First-principles data

DFT-r2SCAN predicts that rhombohedral Tl3RuH6 (R-3m) has a volume of 14 Å³ per atom.

r2SCAN+U gives triclinic Cu2SeO6 (P-1) a calculated band gap of 1.5 eV.

r2SCAN+rVV10 predicts that monoclinic SnCoNiCuS4 (P21) has a net magnetic moment of 0.0 μB per atom.

r2SCAN+rVV10 gives monoclinic Rh2BeSiS6 (P21/c) (NSP calculation) a volume of 17 Å³ per atom.